First-principles data

We ran PBEsol on HSE06 geometries on a pair made of Mg incorporated on the Al sublattice and Mg incorporated on the Al sublattice in wurtzite aluminum nitride (charge +1, spin 3/2, about C1 symmetry, nucleus: N with 3 Al at 1.86 to 1.89 Å and 1 Mg at 2.01 Å, 3.18 Å from the atom with the most spin) (remark: not a gapped ground state in this method) and found that its a<sub>iso</sub>(¹⁴N) is 1.29 MHz, its nitrogen-14 anisotropic hyperfine parameter (A∥ − a)/2 is 2.78 MHz, its quadrupolar coupling constant C<sub>Q</sub> for nitrogen-14 is 0.94 MHz and its integrated spin magnetization in the atom's Voronoi volume is 0.196 electrons.